First-principles data

compound & space group & theory & total magnetic moment per atom [μB/atom] \\
\hline
ThScIn6 & Fm-3m & r²SCAN+rVV10 & 0.00 \\
CaMgSn$_2$P$_4$ & I$\bar{4}$ & r²SCAN & 0.00 \\
BeF2 & Cc & r²SCAN+rVV10 & 0.00 \\
Sr$_3$PbS$_4$ & Pmmm & HSE & 0.00 \\
Cu$_2$Si$_3$P$_5$ & Cm & r²SCAN & 0.00 \\
MgNiSb & Pnma & GGA-PBEsol & 0.00 \\
SnF$_3$ & R$\bar{3}$ & r²SCAN+rVV10 & 0.00 \\
B2 ZrPd & - & r²SCAN & 0.00 \\
BiB3S6 & R3 & r²SCAN+rVV10 & 0.00 \\
BiAuO2 & C2/m & r²SCAN & 0.00 \\
Tl2BiF5 & Fmm2 & vdW-DF-cx & 0.00 \\
CaCd2N2 & P-3m1 & r²SCAN & 0.00 \\
Rb$_2$(N$_3$)Br & I4/mcm & r²SCAN & 0.00 \\
SrSnF$_4$ & P4/nmm & r²SCAN & 0.00 \\
germanium dichloride (GeCl$_2$) & R$\bar{3}$ & r²SCAN+rVV10 & 0.00 \\
Hg2InNbF6 & R-3m & r²SCAN+rVV10 & 0.00 \\